Calculated properties

Within HSE, CsSnPS₄ (Pnma) is found to have a theoretical band gap of 2.57 eV.
Within GW (G₀W₀@r2SCAN), BaMg₂Bi₂ (P-3m1) is found to have a theoretical band gap of 1.42 eV.
Within HSE, USeCl (P-1) is found to have a theoretical band gap of 1.65 eV.
Within r²SCAN, Na₂Cd₂PoO₆ (C2/m) is found to have a theoretical band gap of 1.20 eV.